Calculated properties

## a shorted capacitor of tetragonal (P42/nmc) Hf0.5Zr0.5O2 (100) between Si-ended CoSi2(001) electrodes, 8 cation planes thick, ordered alloy, clamped to the polar phase's lattice, pseudocubic indices, fourfold axis in the plane along the polar phase's long axis, fluorite-type CoSi2 strained to fit the film, abrupt single-domain model, at the narrower of its two interfaces
r2SCAN+rVV10 results
remark: not checked against measurements; the electrode is strained by up to 5.1%; the film didn't stay uniform, so its phase and any polarization are only the starting ones; the film reconstructed here
areal density of contacts between oxygen in the film and silicon in the electrode: 7.6 per nm²
shortest O(film)–Si(electrode) distance: 1.68 Å
interatomic distance averaged over O(film)···Si(electrode) contacts: 1.69 Å
areal density of contacts between zirconium in the film and silicon in the electrode: 15.1 per nm²
shortest Zr(film)–Si(electrode) distance: 2.93 Å
interatomic distance averaged over Zr(film)···Si(electrode) contacts: 3.05 Å

## bulk orthorhombic Pca2_1 Hf₀.₅Zr₀.₅O₂, ordered alloy, at +1% biaxial strain in its (111) plane
r2SCAN+rVV10 results
remark: not checked against measurements
edge a of its 12-atom cell: 5.270 Å
edge b of its 12-atom cell: 5.055 Å
edge c of its 12-atom cell: 5.074 Å

## gas-phase HfOF₂ fragmenting into HfF₂ and atomic oxygen
ωB97M-V//ωB97X-D3(BJ) results
remark: not checked against measurements; the spin-orbit correction may lower a closed shell slightly too much
D_0: 6.73 eV

## a-TiO₂ slab with 4.1 surface OH per nm², reaction [C5H7O2]* + MoO2Cl2 → Cl* + [C5H7O2]MoO2Cl* at a full inhibitor layer of acetylacetone (enol) (bound by Hacac + OH* → C5H7O2* + H2O; 2.0 per nm²), less one molecule per cell,, 1.46 nm² periodic slab, gas held at 10 Pa
transition-state theory on ωB97M-V//r2SCAN+rVV10 results
remark: not checked against measurements; one patch of a glass that a learned potential made; with estimated vibrations
log10 of the rate constant from the adsorbed state in s⁻¹ at 400 °C: 3.9

## CNH* dissociation into NH* and C* on Ru(10-15)
optB88-vdW//rev-vdW-DF2 results
remark: not checked against measurements
reaction energy relative to isolated adsorbed species, without coadsorbate interactions: 0.10 eV

## zinc-blende GeSi (No. 216), Co dopant on a Si site (CoSi), chemical potentials referenced to the elemental phases
r2SCAN with HSE06 band edges results
remark: not checked against measurements
formation energy (EF = Eg/2): 1.76 eV
preferred defect charge q with the electron chemical potential at mid-gap: -1 e

## reaction Ti(HN(CH3)2)(N(CH3)2)N* → Ti(N(CH3)2)N* + HN(CH3)2* on N/Ti-terminated TiN(100)
harmonic transition-state theory on RPBE//rev-vdW-DF2 results
log₁₀ of the forward rate constant kf (s⁻¹) at 200 °C: 2.0
log₁₀ of the forward rate constant kf (s⁻¹) at 300 °C: 3.9
log₁₀ of the forward rate constant kf (s⁻¹) at 400 °C: 5.3
300 °C reverse rate constant per site at unit coverages, log10(k/s⁻¹): 10.2

## SiCl4 adsorbed on bare monoclinic ZrO2(001), coverage 0.93 per nm², intact
rev-vdW-DF2//r2SCAN+rVV10 results
remark: not checked against measurements; the surface is metastable, as it has a lower form; at best metastable, as a reacted form is lower in r2SCAN+rVV10
adsorbate binding energy Eb (more negative = stronger binding): -1.42 eV